DFT results

PBE+D3(BJ) gives a sheet of β-gallium(II) sulfide (space group P63/mmc) (4 monolayers) an ionization potential of 5.7 eV. As measured, GaS (P63/mmc) has an ionisation energy of 6.5 eV.